Calculated properties

Task: estimate the r2SCAN result for cubic hafnium titanium nitride HfTi₃N₄ (space group Pm3̄m, cubic).
Answer: average on-site force constant of Hf 334 N/m, average on-site force constant of Ti 158 N/m and average on-site force constant of N 228 N/m